Calculated properties

Compound, Space group, Case, Functional, Remark, Result
theta-Al2O3, C2/m, "interstitial H, charge +1, Cs symmetry, local vibrational mode: the 2nd highest of 2, a bend or wag of H across its bond to O", DFT-r2SCAN, -, vibrational frequency in the harmonic approximation 1074 cm⁻¹; ¹⁸O-labelled mode wavenumber in the harmonic approximation (label replacing one ¹⁶O at 0.97 Å from the H of the defect) 1071 cm⁻¹
hydroxylated (101) face of α-cristobalite SiO2 with 4.9 OH nm⁻² present as single silanols, -, "band of the bend of OH bonded to Hf and Si (mixed with the Si-O stretch of OH bonded to Si; bend of OH bonded to Si; the higher in wavenumber of 2 such; 2 modes per cell) at the reacting site before the step Hf-O-H* + TiCl4 → Hf-O-TiCl3* + HCl (earlier: HfCl4 binds at O-H and loses Cl as HCl, then H2O replaces the grafted group's Cl with OH, releasing HCl (three times)), A_cell = 1.6 nm²", r2SCAN+rVV10, such values missed their lab check in r2SCAN+rVV10, intensity-weighted centroid of the harmonic frequencies 1003 cm⁻¹
"InGaZnO4 (amorphous, surface OH: 6.9 nm⁻²)", -, "band of the Ga-O stretch of OH bonded to Ga and W (mixed with the antisymmetric W-F stretch of F bonded to W; Ga-F stretch of F bonded to Ga and W; one mode per cell) at the reacting site before the step O-H* + O-WF5* → (O)2WF4* + HF (earlier: WF6 binds at O-H and loses F as HF), A_cell = 1.2 nm²", DFT-PBEsol, "such values missed their lab check in r2SCAN+rVV10; one small patch, and a learned potential made the glass", vibrational frequency in the harmonic approximation 566 cm⁻¹
pristine m-HfO2(-111) surface, -, "band of the antisymmetric Mo-F stretch of F bonded to Mo (one mode per cell) at the reacting site after the step MoF6 → MoF5* + F*, A_cell = 1.3 nm²", DFT-PBEsol, "such values missed their lab check in r2SCAN+rVV10; other bonds also changed, which the equation doesn't show; the product may have lower forms", vibrational frequency in the harmonic approximation 624 cm⁻¹
β-Si3N4(0001) with 6.0 F and 6.0 NH per nm², -, "band of the antisymmetric Si-N stretch of NH bonded to two Si (mixed with the bend of NH bonded to two Si; Si-F stretch of F bonded to Si; 9 modes per cell), A_cell = 1.5 nm²", rev-vdW-DF2, such values missed their lab check in r2SCAN+rVV10, intensity-weighted centroid of the harmonic frequencies 940 cm⁻¹
bixbyite yttrium oxide, -, "N-Al pair (N_O–Al_Y), charge -1, C1 symmetry, local vibrational mode: the only one found about its light atoms", PBEsol at r2SCAN's lattice, "its lab check passed, but had no case like this; may lie within the host's longitudinal optical band", vibrational frequency in the harmonic approximation 625 cm⁻¹
2H-molybdenum disulfide, -, "Se-N pair (Se_S–N_S), 2H polytype, at the measured lattice, charge 0, C1 symmetry, local vibrational mode: the highest of 4", RPBE, -, vibrational frequency in the harmonic approximation 578 cm⁻¹
adsorbate-free Si(100) with tilted dimers in a p(2×2) arrangement, -, "band of the C-C stretch of CH bonded to two C and Hf (mixed with the bend of CH bonded to two C and Hf; the higher in wavenumber of 2 such; 2 modes per cell) at the reacting site after the step HfCp(NMe2)3 → Hf(C5H5)(NMe2)2* + NMe2*, A_cell = 1.2 nm²", rev-vdW-DF2, the product may have lower forms, intensity-weighted centroid of the harmonic frequencies 1359 cm⁻¹
clean Mo(110), -, "band of the skeletal bend at CH bonded to two C and two Mo (mixed with the bend of CH bonded to two C and two Mo; the higher in wavenumber of 2 such; one mode per cell) at the reacting site before the step C5H5* → C5H4* + H* (earlier: Cp is adsorbed alone), A_cell = 1.1 nm²", r2SCAN+rVV10, such values missed their lab check in r2SCAN+rVV10, vibrational frequency in the harmonic approximation 726 cm⁻¹; ν̃_harm with H replaced by ²H 700 cm⁻¹
"4H-SiC(0001), with one OH on each top Si atom", -, "band of the Si-O stretch of OH bonded to Si (the higher in wavenumber of 2 such; one mode per cell) at the reacting site before the step O-H* + MoO2Cl2 → O-MoO2Cl* + HCl, 1.0 nm² cell", rev-vdW-DF2, an idealized termination, vibrational frequency in the harmonic approximation 890 cm⁻¹
clean Ru(0001), -, "gain peak (mostly the C-H stretch of CH3 bonded to N; the 2nd highest in wavenumber of 3 such) in the infrared difference spectrum (after less before, reacting groups only, field normal to the surface, 20 cm-1 line width) of the step SiMe3* → SiMe2* + Me* (earlier: SiMe3(NMe2) dissociates at its bond to NMe2), A_cell = 1.0 nm²", r2SCAN+rVV10, such values missed their lab check in r2SCAN+rVV10; the product may have lower forms, vibrational frequency in the harmonic approximation 2949 cm⁻¹
"Ir(111), with a quarter layer of O in fcc hollows (2×2)", -, "band of the umbrella of CH3 bonded to C (mixed with the C-C stretch of CH bonded to two C and Ru; bend of CH bonded to two C and Ru; one mode per cell) at the reacting site after the step Ru(EtCp)2 → C14H17Ru* + H* (Ru(EtCp)2 dissociates at a C-H bond of an ethyl's CH3), 1.0 nm² cell", r2SCAN+rVV10, such values missed their lab check in r2SCAN+rVV10; the product may have lower forms, vibrational frequency in the harmonic approximation 1392 cm⁻¹
zinc-blende indium phosphide, -, "P-Cd pair (P_In–Cd_In), charge +1, Cs symmetry, local vibrational mode: the highest of 9 found about its light atoms", PBEsol at r2SCAN's lattice, further local modes may be missing, "harmonic mode frequency ω (64-site supercell, Brillouin zone sampled at one point) 385 cm⁻¹"
wurtzite gallium nitride, No. 186, "F-Ca pair (F_N–Ca_Ga), charge +1, Cs symmetry, local vibrational mode: the only one, mainly a stretch of Ca-F, in a phonon gap", HSE06 at r2SCAN's lattice, "its lab check passed, but had no case like this", vibrational frequency in the harmonic approximation 407 cm⁻¹